According to mBEEF, Ca2IrInN (space group P4/mmm) has a DOS within ~0.2 eV of EF of 0.478 states/eV per atom.